a-HfO2 surface covered with fluorine at 6.7 atoms/nm², tetrakis(dimethylamido)hafnium adsorbed, supercell area of 1.19 nm² by transition-state theory on r2SCAN+rVV10 (remark: not checked against measurements; one patch of a glass that a learned potential made; the slab has a lower form) → activation energy of non-dissociative desorption at 250 °C (Arrhenius) 2.74 eV, log10 of the pre-exponential for desorption of the adsorbed molecule without reaction, in s⁻¹, at 250 °C 23.2, decadic logarithm of the molecular desorption rate constant in s⁻¹ at 150 °C -9.4, decadic logarithm of the molecular desorption rate constant in s⁻¹ at 250 °C -3.2, decadic logarithm of the molecular desorption rate constant in s⁻¹ at 350 °C 1.1, decadic logarithm of the molecular desorption rate constant in s⁻¹ at 450 °C 4.1